DFT results

PBEsol run on Ce2CoGe (P21/m) finished: mean Co-site bond distance (CN = 9) = 2.819 Å